DFT results

compound, space group, theory, heat of formation [eV per atom]
tetragonal Hf1 Mg2 Pt3, "P4/mmm, No. 123", MACE-MPA-0 (machine-learned potential), -0.95
YTiCu, P4/nmm, r2SCAN meta-GGA, -0.10
trigonal Bi2 Cu1 Ni1, "P-3m1, No. 164", HSE06 hybrid DFT, -0.03
rhombohedral Hf1 Pd3 Se5, "R3, No. 146", SOGGA, -0.44
NaTlS, P3m1, DFT (PBEsol), -0.65
tetragonal As2 Cd1 Pb1, "I-42d, No. 122", PET-OMat-S+D3(BJ) (machine-learned potential), 0.12
rhombohedral Cd8 S6 Se1 Te1, "R3m, No. 160", PET-OMAD-S (machine-learned potential), -0.57
orthorhombic Au1 Ta1, "Pmmn, No. 59", vdW-DF-cx, -0.12